MoNbS4 (R-3m, No. 166), (2,2) superlattice by r²SCAN-L => mean density of states in a window of roughly ±0.4 eV centred on E_F 0.517 states/eV per atom